Compound; Symmetry; Case; Functional; Atomic volume [A^3/atom]
SnGaPu; P6/mmm; -; AM05; 22.0
TiGeO₄; I-4; -0.75% biaxial strain in the (001) plane; HSE06 hybrid DFT; 21.1
Ti₅Sc₃C₈; R-3m; -; SOGGA; 10.7
IrAlCo₄Ti₂; P4/mmm; -; MACE-MPA-0 (machine-learned potential); 12.5